Simulation summary

r²SCAN run on trigonal Ti₃Fe₂Co₄GaGe₂ (space group No. 156) finished: volume = 12.2 Å³ per atom
r2SCAN+U+rVV10 run on monoclinic PbBiMn₂AlO₈ (space group No. 12) finished: volume = 12.5 Å³ per atom